We ran HISS on triclinic Ca$_{10}$InLi (P$\bar{1}$) and found that its ΔE$_{mix}$ vs. C2/m Ca$_5$In and C2/m Ca$_5$Li is -2.268 meV atom⁻¹.